formula	case	functional	remark	result
unsupported (-101) nanosheet comprising 8 cationic layers of m-HfO2 (P21/c)	3 NH3 adsorbed on each surface per 35 Å² cell	r²SCAN on r²SCAN+rVV10 geometries	not checked against measurements; some molecules are loosely bound and turn easily; sensitive to the arrangement of H	abs. face-to-face vacuum-level offset 0.52 eV
unsupported (011) nanosheet comprising 8 cationic layers of orthorhombic Pbcn-ZrO2	2 adsorbed H2O per face per 38 Å² surface unit cell, indices based on a 5.0 × 5.6 × 5.2 Å unit cell	r²SCAN+rVV10	not checked against measurements; the Pbcn crystal isn't quite a minimum; it may have no barrier to the lower form; sensitive to the arrangement of H; only metastable	abs. face-to-face vacuum-level offset 0.00 eV
unsupported (010) nanosheet comprising 6 cationic layers of m-Hf0.5Zr0.5O2 (P21/c)	alternating Hf/Zr layers, coverage of 4 H2O per 27 Å² surface cell on each side	HSE06 on r²SCAN+rVV10 geometries	not checked against measurements; some molecules are loosely bound and turn easily; sensitive to the arrangement of H	abs. face-to-face vacuum-level offset 1.21 eV; change in ionization potential relative to the bare film (from the bulk VBM, averaged over both surfaces) -1.93 eV
a free-standing (10-10) film of 12 cation layers cut from α (corundum, R-3c) Al2O3	indexed on a 4.8 × 4.8 × 13.0 Å cell, with 3 NH3 taken up on each face per 62 Å² cell	LDA on r²SCAN+rVV10 geometries	not checked against measurements; sensitive to the arrangement of H	abs. face-to-face vacuum-level offset 0.00 eV
a free-standing (100) film of 6 cation layers cut from rutile (P42/mnm) TiO2	2×2 cell, with 1 NH3 taken up on each face per 54 Å² cell	LDA on r²SCAN+rVV10 geometries	not checked against measurements; sensitive to the arrangement of H	abs. face-to-face vacuum-level offset 0.01 eV
substrate-free alpha-Ga2O3 film (R-3c corundum) with (01-12) orientation and 8 layers of cations	1 adsorbed H2O per face per 27 Å² surface unit cell, indices based on a 5.0 × 5.0 × 13.4 Å unit cell	r²SCAN+rVV10	not checked against measurements; sensitive to the arrangement of H	abs. face-to-face vacuum-level offset 0.00 eV; change in ionization potential relative to the bare film (from the bulk VBM, averaged over both surfaces) -0.23 eV